Calculated properties

| crystal | symmetry | functional | softest optical mode frequency at q = 0 (negative if unstable) [1/cm] |
|---|---|---|---|
| KTl3I4 | Cmmm, No. 65 | PBEsol | 15.62 |